Computed values

Compound & Case & Functional & Remark & Initial-state Bader charge of N (no core hole) [e] & N Bader charge (core-hole state, incl. hole charge) [e] & Change in adsorbate Bader electron population from the ground state to the core-hole state (overestimates electron transfer) \\
\hline
clean InAs(110) & N atom (in C6H14N; bonded to 2 C, and to In of the surface) of the adsorbed product of the step SiH3(NiPr2) → SiH3* + NiPr2*, coverage 0.64 × 10¹⁴ cm⁻² & r2SCAN on r2SCAN+rVV10 geometries & the product may have lower forms & -1.24 & -1.18 & 0.34 \\